formula & theory & remark & result \\
\hline
gas-phase reaction AlCpCl2 → AlCpCl + Cl & r²SCAN-D4//PBE0-D3(BJ) & not checked against measurements & bond dissociation enthalpy at 298 K 463.9 kJ mol⁻¹ \\
gas-phase reaction BEt2 → BEt + Et & r²SCAN-D4//PBE0-D3(BJ) & not checked against measurements & bond dissociation enthalpy at 298 K 321.5 kJ mol⁻¹ \\
gas-phase reaction GeH3(iBu) → GeH3 + iBu & ωB97M(2)//PBE0-D3(BJ) & - & bond dissociation enthalpy at 298 K 320.7 kJ mol⁻¹ \\
gas-phase reaction FeCpCl(CO)2 → FeCpCl(CO) + CO & ωB97M(2)//PBE0-D3(BJ) & this method missed its lab check; far from the other functionals; a ground state's spin is unsure & bond dissociation enthalpy at 298 K 224.4 kJ mol⁻¹ \\
gas-phase reaction Sn(nPr)4 → Sn(nPr)3 + nPr & CCSD(T)//PBE0-D3(BJ) & - & bond dissociation enthalpy at 298 K 284.5 kJ mol⁻¹ \\
gas-phase reaction FeCpI(CO)2 → FeI(CO)2 + Cp & CCSD(T)//PBE0-D3(BJ) & not checked against measurements; a ground state's spin is unsure; a large T1 diagnostic & bond dissociation enthalpy at 298 K 374.7 kJ mol⁻¹ \\
gas-phase reaction ZnMe2(NHMe2) → ZnMe2 + HNMe2 & ωB97M-V//PBE0-D3(BJ) & not checked against measurements & bond dissociation enthalpy at 298 K 37.8 kJ mol⁻¹; Gibbs free energy of reaction at 298 K and 1 bar -2 kJ mol⁻¹; Gibbs free energy of reaction at 500 K and 1 bar -31 kJ mol⁻¹; Gibbs free energy of reaction at 700 K and 1 bar -59 kJ mol⁻¹ \\
gas-phase reaction TaCl(NH2)4 → Ta(NH2)4 + Cl & ωB97M(2)//PBE0-D3(BJ) & - & bond dissociation enthalpy at 298 K 435.3 kJ mol⁻¹ \\